Simulation summary

Crystal; Space group; Case; Functional; Remark; Result
PdNiSi2 (100); P2_1, #4; slab thickness = 9.1 Å; WC; -; electronic density of states near the Fermi level (within about 0.2 eV) 0.388 states/eV per atom
TaW; Cmmm, #65; -; WC; -; "electronic density of states near the Fermi level (within about 0.2 eV) 0.762 states/eV per atom; Fermi-surface average of v_F 6.274 10⁵ m/s"
MnP-type NiSi (010); Pnma, #62; slab thickness = 8.5 Å; PBE; -; electronic density of states near the Fermi level (within about 0.2 eV) 0.391 states/eV per atom
TaWN2 (11-20); P-6m2, #187; slab thickness = 5.8 Å; PBEsol; -; electronic density of states near the Fermi level (within about 0.2 eV) 0.593 states/eV per atom
TiGe2; Immm; (010) surface, 7.0 Å film; optB86b-vdW; -; electronic density of states near the Fermi level (within about 0.2 eV) 0.646 states/eV per atom
rutile VO2; P4_2/mnm, #136; -; PW91; -; "electronic density of states near the Fermi level (within about 0.2 eV) 0.459 states/eV per atom; DOS spin polarization near E_F 97.61 %; highest spin moment of any atom 1.022 Bohr magnetons"
CoPdSi2; P2_1, #4; -; PW91; -; electronic density of states near the Fermi level (within about 0.2 eV) 0.420 states/eV per atom
FeB-type HfSi; Pnma; (100) surface, 3.4 Å film; LDA; -; electronic density of states near the Fermi level (within about 0.2 eV) 0.810 states/eV per atom
TaS2; R-3m; sheet, 1 layer; PBE+D3(BJ); -; electronic density of states near the Fermi level (within about 0.2 eV) 0.491 states/eV per atom
TiSnS4; C2/m, #12; two-dimensional structure, 3-layer-thick film; PBE+D3(BJ); doubtful; electronic density of states near the Fermi level (within about 0.2 eV) 0.150 states/eV per atom
Mn (001); Fm-3m, #225; slab thickness = 13.8 Å; r²SCAN; doubtful; electronic density of states near the Fermi level (within about 0.2 eV) 1.451 states/eV per atom
PtPd2Hg; C2/m; (010) surface, 7.3 Å film; PBE; -; electronic density of states near the Fermi level (within about 0.2 eV) 1.112 states/eV per atom
hexagonal close-packed Al; -; -; PBE; -; "electronic density of states near the Fermi level (within about 0.2 eV) 0.409 states/eV per atom; Fermi-surface average of v_F 15.05 10⁵ m/s"
Ni3S2 (10-11); R32, #155; slab thickness = 4.1 Å; r²SCAN; -; electronic density of states near the Fermi level (within about 0.2 eV) 0.733 states/eV per atom
CuSnO2; P4mm; sheet, 1 layer; LDA; doubtful; electronic density of states near the Fermi level (within about 0.2 eV) 0.251 states/eV per atom
ReTe2 (110); Pa-3, #205; slab thickness = 6.9 Å; PBEsol; -; electronic density of states near the Fermi level (within about 0.2 eV) 1.061 states/eV per atom
Nb2MoCN2; P-6m2; (11-20) surface, 8.9 Å film; rev-vdW-DF2; -; electronic density of states near the Fermi level (within about 0.2 eV) 0.485 states/eV per atom
RuCuAl2; Cmme, #67; -; PBE; -; electronic density of states near the Fermi level (within about 0.2 eV) 0.491 states/eV per atom
NiCu (11-20); P-6m2, #187; slab thickness = 3.7 Å; PBE; -; electronic density of states near the Fermi level (within about 0.2 eV) 1.631 states/eV per atom
HfZr2N3 (10-10); P-3m1, #164; slab thickness = 5.5 Å; PBEsol; -; electronic density of states near the Fermi level (within about 0.2 eV) 0.496 states/eV per atom
HfTa2NbO8 (010); Imm2, #44; slab thickness = 7.0 Å; PBE; -; electronic density of states near the Fermi level (within about 0.2 eV) 0.336 states/eV per atom
Mo2Co; I4/mcm; (101) surface, 5.5 Å film; PBEsol; -; electronic density of states near the Fermi level (within about 0.2 eV) 1.379 states/eV per atom
CoAl (10-11); R-3m, #166; slab thickness = 4.7 Å; PBE; -; "electronic density of states near the Fermi level (within about 0.2 eV) 0.623 states/eV per atom; highest spin moment of any atom 1.475 Bohr magnetons"
W2Mo; Fmmm, #69; -; PBEsol; -; "electronic density of states near the Fermi level (within about 0.2 eV) 0.514 states/eV per atom; Fermi-surface average of v_F 7.447 10⁵ m/s"
Co2ZnSn (110); P4/mmm, #123; slab thickness = 6.4 Å; PBE; -; electronic density of states near the Fermi level (within about 0.2 eV) 1.059 states/eV per atom
TaWGe2Si2 (100); C2/m, #12; slab thickness = 12.3 Å; PBE; -; electronic density of states near the Fermi level (within about 0.2 eV) 0.558 states/eV per atom
Si5C; I-4m2; -; r²SCAN+rVV10; -; electronic density of states near the Fermi level (within about 0.2 eV) 0.035 states/eV per atom
orthorhombic Cu2GeSe3 (010); -; slab thickness = 17.8 Å; LDA; doubtful; electronic density of states near the Fermi level (within about 0.2 eV) 0.165 states/eV per atom
HfTiN; Cmmm; (100) surface, 10.4 Å film; r²SCAN; -; electronic density of states near the Fermi level (within about 0.2 eV) 0.544 states/eV per atom
GaSn (10-10); P6_3/mmc, #194; slab thickness = 7.6 Å; LDA; -; electronic density of states near the Fermi level (within about 0.2 eV) 0.557 states/eV per atom
RhSn; P213; -; PW91; doubtful; electronic density of states near the Fermi level (within about 0.2 eV) 0.233 states/eV per atom
Heusler NbNi2Al (110); -; slab thickness = 8.4 Å; LDA; -; electronic density of states near the Fermi level (within about 0.2 eV) 0.810 states/eV per atom